First-principles data

W on In's site near the interface of amorphous Al2O3 on bixbyite In2O3(001), 0.9 Å into the bixbyite In2O3 from interface 1; DFT-HSE06 (remark: one site in one model; this method missed its lab check); transition level above valence band of bixbyite In2O3 (+3/+2) 2.51 eV